DFT results

Calculations on a Si atom (in F3Si; bonded to 3 F, and to O and F of the surface) of reacted SiF4 (split into F3Si (on Al, F and O) and F (on Al)) on amorphous Al2O3 with 7.2 F per nm² (coverage 0.90 per nm²) with PBEsol ΔSCF on r2SCAN+rVV10 geometries (remark: its lab check passed, but had no case like this; one small patch, and a learned potential made the glass; the surface is metastable, as it has a lower form; other products may be lower) yield a core-level Si 2p3/2 binding energy (from the vacuum level of the adsorbate-free surface, calibrated to one measured line) of 110.60 eV.

Calculations on a surface Si atom (bonded to Si and 3 Ge; 1.3 Å below the surface's top heavy atom) of Si0.5Ge0.5(100)-(2×1), with one H on each dimer atom with HSE06 ΔSCF on r2SCAN+rVV10 geometries (remark: one random arrangement of the alloy) yield a core-level Si 2p3/2 binding energy (from the vacuum level, calibrated to one measured line) of 103.99 eV and a core-level Si 2p3/2 binding-energy shift (relative to the substrate's own line) of -0.01 eV.

With RPBE ΔSCF on r2SCAN+rVV10 geometries, we obtain for a surface Si atom (bonded to H, 3 Co and 3 Si; 0.1 Å below the adsorbate-free surface's top heavy atom) beside reacted SiH3(NiPr2) (split into C6H16NSi (on Co and Si) and H (on Co and Si)) on pristine CoSi₂(111) terminated by a complete Si–Co–Si triple layer (at a coverage of 0.91/nm²) (remark: its lab check passed, but had no case like this; other products may be lower) a core-level Si 2p3/2 binding energy (from the Fermi level, calibrated to one measured line) of 99.19 eV and a core-level Si 2p3/2 binding-energy shift (relative to the substrate's own line) of -0.30 eV.

With HSE06 ΔSCF on r2SCAN+rVV10 geometries, we obtain for a surface Si atom (bonded to 3 Si, and to Si of the adsorbate; 0.4 Å below the adsorbate-free surface's top heavy atom; one of 2 alike) beside reacted SiCl2 (split into ClSi (on Si) and Cl (on Si)) on Si(100)-p(2×2) (clean, buckled dimers) (at a coverage of 0.85/nm²) (remark: its lab check passed, but had no case like this; other products may be lower) a core-level Si 2p3/2 binding energy (from the vacuum level of the adsorbate-free surface, calibrated to one measured line) of 104.63 eV and a core-level Si 2p3/2 binding-energy shift (relative to the substrate's own line) of 0.34 eV.

Calculations on a surface Si atom (bonded to 4 Ti, and to Ta of the adsorbate; 0.1 Å above the adsorbate-free surface's top heavy atom) beside reacted Ta(NMe2)5 (split into C8H24N4Ta (on Si and Ti) and C2H6N (on Ti)) on pristine C54 TiSi₂(001) (at a coverage of 0.64/nm²) with r2SCAN ΔSCF on r2SCAN+rVV10 geometries (remark: its lab check passed, but had no case like this; the thin slab distorts; the surface is metastable, as it has a lower form; other products may be lower) yield a core-level Si 2p3/2 binding energy (from the Fermi level, calibrated to one measured line) of 99.05 eV, a core-level Si 2p3/2 binding-energy shift (relative to the substrate's own line) of 0.08 eV, an initial-state part of the Si 2p3/2 shift (relative to the substrate's own line) of 0.15 eV and a final-state (screening) part of the Si 2p3/2 shift (relative to the substrate's own line) of -0.07 eV.

Calculations on a surface Si atom (bonded to 4 N, and to O of the adsorbate; 1.7 Å below the adsorbate-free surface's top heavy atom) beside intact adsorbed butanal on amorphous Si₃N₄ bearing 4.3 NH₂ groups and 4.3 NH groups per square nanometer (at a coverage of 0.86/nm²) with r2SCAN ΔSCF on r2SCAN+rVV10 geometries (remark: its lab check passed, but had no case like this; one small patch, and a learned potential made the glass; the surface is metastable, as it has a lower form; at best metastable, as a reacted form is lower) yield a core-level Si 2p3/2 binding energy (from the vacuum level of the adsorbate-free surface, calibrated to one measured line) of 105.45 eV, a core-level Si 2p3/2 binding-energy shift (relative to the substrate's own line) of 0.22 eV, an initial-state part of the Si 2p3/2 shift (relative to the substrate's own line) of 0.21 eV and a final-state (screening) part of the Si 2p3/2 shift (relative to the substrate's own line) of 0.01 eV.

With HSE06 ΔSCF on r2SCAN+rVV10 geometries, we obtain for a Si atom (in C6H15O3Si; bonded to 3 O, and to 2 O of the surface) of the adsorbed product of the step O-H* + Si(OEt)4 → O-Si(OEt)3* + EtOH on surface-hydroxylated m-HfO₂(-111) (2.3 OH_t and 2.3 OH_br per nm²) (at a coverage of 0.76/nm²) (remark: its lab check passed, but had no case like this; the product may have lower forms) a core-level Si 2p3/2 binding energy (from the vacuum level of the adsorbate-free surface, calibrated to one measured line) of 107.20 eV.

Calculations on α-quartz SiO2(0001) with 9.7 F per nm² with r2SCAN ΔSCF on r2SCAN+rVV10 geometries (remark: its lab check passed, but had no case like this) yield a core-level Si 2p3/2 binding energy (interior line, about 5 Å deep, from the vacuum level, calibrated to one measured line) of 109.69 eV and a core-level O 1s binding energy (interior line, about 5 Å deep, from the vacuum level, calibrated to one measured line) of 539.00 eV.

Calculations on a Si atom (in H8NSi3; bonded to 3 H and N; Si-N 1.77 Å) of reacted trisilylamine (split into H8NSi3 (on O and Zn) and H (on Ga)) on pristine am-InGaZnO₄ surface (at a coverage of 0.86/nm²) with HSE06 ΔSCF on r2SCAN+rVV10 geometries (remark: its lab check passed, but had no case like this; one small patch, and a learned potential made the glass; other products may be lower) yield a core-level Si 2p3/2 binding energy (from the vacuum level of the adsorbate-free surface, calibrated to one measured line) of 107.76 eV.

Calculations on a Si atom (bonded to 3 C and Cl) of intact adsorbed SiMe3Cl on distorted, bare (100) slab of cubic TaN (at a coverage of 0.65/nm²) with RPBE ΔSCF on r2SCAN+rVV10 geometries (remark: its lab check passed, but had no case like this; the thin slab distorts; the surface is metastable, as it has a lower form; the slab is probably too thin, so it may be 0.4 eV off; at best metastable, as a reacted form is lower; the hole is probably overscreened in this small cell) yield a core-level Si 2p3/2 binding energy (from the Fermi level, calibrated to one measured line) of 102.30 eV.

Calculations on a Si atom (bonded to 3 H, and to 2 Ni of the surface) of intact adsorbed SiH3 on bare NiAl(110) (coverage 1.08 per nm²) with PBEsol ΔSCF on r2SCAN+rVV10 geometries (remark: its lab check passed, but had no case like this) yield a core-level Si 2p3/2 binding energy (from the Fermi level, calibrated to one measured line) of 99.75 eV.

Calculations on a Si atom (bonded to N and 3 C; one of 2 alike) of intact adsorbed SiMe3(NHSiMe3) on clean Rh(111) (at a coverage of 1.01/nm²) with RPBE ΔSCF on r2SCAN+rVV10 geometries (remark: its lab check passed, but had no case like this; at best metastable, as a reacted form is lower) yield a core-level Si 2p3/2 binding energy (from the Fermi level, calibrated to one measured line) of 100.25 eV.

Calculations on a surface Si atom (bonded to 4 Ni and Si, and to Al of the adsorbate; 0.1 Å above the adsorbate-free surface's top heavy atom; one of 2 alike) beside reacted AlHMe2 (split into CH4Al (on Ni and Si) and CH3 (on Si)) on clean (010)-oriented NiSi surface (Pnma convention, b shorter than a and c) (at a coverage of 0.89/nm²) with RPBE ΔSCF on r2SCAN+rVV10 geometries (remark: its lab check passed, but had no case like this; the thin slab distorts; the surface is metastable, as it has a lower form; other products may be lower) yield a core-level Si 2p3/2 binding energy (from the Fermi level, calibrated to one measured line) of 98.87 eV and a core-level Si 2p3/2 binding-energy shift (relative to the substrate's own line) of -0.81 eV.

With PBEsol ΔSCF on r2SCAN+rVV10 geometries, we obtain for a Si atom (bonded to 4 F, and to 2 Ru of the surface) of intact adsorbed SiF4 on pristine RuAl (110) facet (at a coverage of 1.00/nm²) (remark: its lab check passed, but had no case like this; partly dissociated, with a bond stretched by over 18%; at best metastable, as a reacted form is lower) a core-level Si 2p3/2 binding energy (from the Fermi level, calibrated to one measured line) of 101.76 eV.

Calculations on a Si atom (in C3H9Si; bonded to 3 C, and to P of the surface) of the adsorbed product of the step SiMe3(NMe2) → SiMe3* + NMe2* on bare InP(110) (coverage 0.68 per nm²) with r2SCAN ΔSCF on r2SCAN+rVV10 geometries (remark: its lab check passed, but had no case like this; the product may have lower forms) yield a core-level Si 2p3/2 binding energy (from the vacuum level of the adsorbate-free surface, calibrated to one measured line) of 105.15 eV.

With r2SCAN ΔSCF on r2SCAN+rVV10 geometries, we obtain for a Si atom (bonded to 3 C and Cl) of intact adsorbed SiMe3Cl on bare TiN(100) (coverage 0.86 per nm²) (remark: its lab check passed, but had no case like this; at best metastable, as a reacted form is lower; the hole is probably overscreened in this small cell) a core-level Si 2p3/2 binding energy (from the Fermi level, calibrated to one measured line) of 102.70 eV.